Calculated properties

compound & case & theory & remark & QCC C_Q for In-115 [MHz] \\
\hline
InGaZnO4 quenched into the amorphous state at 270 K ps⁻¹ & In atom (bonded to 6 O; 3.76 Å from the defect) at interstitial H (charge -1; as H on metal; nearest metals Zn at 1.7 Å, In at 1.8 Å, Ga at 3.0 Å, Zn at 3.0 Å and Ga at 3.5 Å) & HSE06 on r2SCAN geometries & such values missed their lab check, which had only other elements; a learned potential made the glass; usually not the lowest form at this charge & -188 \\